DFT results

monoclinic BaMg2Si2O7 (space group C2/c, #15), +4.5% biaxial strain in the (001) plane; PET-MAD-S 1.6 (machine-learned potential) (remark: without LO-TO splitting); highest zone-center phonon: 1028 cm-1
MgSc2ZrO (space group P4/mmm); MACE-MPA-0 (machine-learned potential) (remark: without LO-TO splitting); highest zone-center phonon: 400 cm-1
tetragonal Sr4Bi2S (space group I4/mmm, #139); r²SCAN (remark: without LO-TO splitting); highest zone-center phonon: 331 cm-1
tetragonal dibarium ferrite (Ba2Fe2O5) (space group P4/mmm, #123); PET-OMat-S (machine-learned potential) (remark: not the ground state; without LO-TO splitting); highest zone-center phonon: 680 cm-1
CsUO3Br (space group P21/m), +1% uniaxial strain along [010]; r²SCAN (remark: without LO-TO splitting); highest zone-center phonon: 842 cm-1
cubic yttrium pyrosilicate (Y2Si2O7) (space group Fd-3m, #227); GGA-PBEsol (remark: without LO-TO splitting); highest zone-center phonon: 758 cm-1
half-Heusler MgCuSb; PET-OMat-S (machine-learned potential) (remark: without LO-TO splitting); highest zone-center phonon: 206 cm-1
Ca4CdPb2 (space group R-3m); r²SCAN (remark: without LO-TO splitting); highest zone-center phonon: 172 cm-1
tetragonal Hg4SSeTe2 (space group I-4, #82); MACE-MPA-0 (machine-learned potential) (remark: without LO-TO splitting); highest zone-center phonon: 204 cm-1
Hf4MoS8Te2 (space group P3m1); rVV10 (remark: without LO-TO splitting); highest zone-center phonon: 323 cm-1
tetragonal Ga4AlAs5 (space group I-4, #82), +1.5% biaxial strain in the (001) plane, other dimensions held; MACE-MPA-0 (machine-learned potential) (remark: without LO-TO splitting); highest zone-center phonon: 311 cm-1
orthorhombic Ti2WSn (space group Cmcm, #63); MACE-MPA-0 (machine-learned potential) (remark: without LO-TO splitting); highest zone-center phonon: 263 cm-1
tetragonal ScMnPb (space group P4/nmm, #129); SevenNet-l3i5 (machine-learned potential) (remark: without LO-TO splitting); highest zone-center phonon: 237 cm-1
trigonal HfZr3Ti3Ga (space group P3m1, #156); PET-MAD-S 1.6 (machine-learned potential) (remark: without LO-TO splitting); highest zone-center phonon: 231 cm-1
tetragonal UAsS (space group I4/mmm, #139); GGA-PBEsol (remark: without LO-TO splitting); highest zone-center phonon: 286 cm-1
tetragonal MoWS6 (space group P4mm, #99); PET-OMAD-S (machine-learned potential) (remark: without LO-TO splitting); highest zone-center phonon: 528 cm-1
monoclinic Sc6SiTe4S (space group C2/m, #12); PET-MAD-S 1.6 (machine-learned potential) (remark: without LO-TO splitting); highest zone-center phonon: 375 cm-1
rhombohedral Cr2InC (space group R3m, #160); MACE-MPA-0 (machine-learned potential) (remark: without LO-TO splitting); highest zone-center phonon: 417 cm-1
monoclinic HfTaV2C4 (space group C2/m, #12); PET-MAD-S 1.6 (machine-learned potential) (remark: without LO-TO splitting); highest zone-center phonon: 730 cm-1
tetragonal LaAu4Al3 (space group P4/mmm, #123); HSE (remark: without LO-TO splitting); highest zone-center phonon: 336 cm-1
Fe5Ni2 (space group C2/m); MACE-MPA-0 (machine-learned potential) (remark: without LO-TO splitting); highest zone-center phonon: 256 cm-1
rhombohedral Sn4CdSe2Te3 (space group R3m, #160); MACE-MPA-0 (machine-learned potential) (remark: without LO-TO splitting); highest zone-center phonon: 137 cm-1
tetragonal Zn4Sb2S (space group I4/mmm, #139); PET-MAD-S 1.6 (machine-learned potential) (remark: without LO-TO splitting); highest zone-center phonon: 297 cm-1
tetragonal SrFeSn3 (space group I4mm, #107); PET-OMat-S (machine-learned potential) (remark: without LO-TO splitting); highest zone-center phonon: 244 cm-1